Compound, Symmetry, Method, Average volume per atom [Å^3/atom]
Pd2NiAl3, P4/mmm, vdW-DF-C09, 13.5
Au2InGaTe4, I-42m, PBEsol, 31.1
Hf3Pb, Pm-3m, HSE06, 22.4
LaTaSbO, P4/nmm, r2SCAN, 21.5